a Be3MoN4(230) slab [Pmn21] was studied in r2SCAN meta-GGA, where its surface energy σ equals 1.09 J/m².
NiIrGe2 [P21/m] was studied in r2SCAN+rVV10, where its mean atomic volume equals 14.5 Å^3/atom.
The (110) surface of TiFe [Pm-3m] (no spin) was studied in r2SCAN meta-GGA, where its workfunction equals 4.52 eV.
RbTh2(AsO4)3 [C2/c] was studied in GGA-PBEsol, where its magnetization M equals 0.00 μ_B/atom.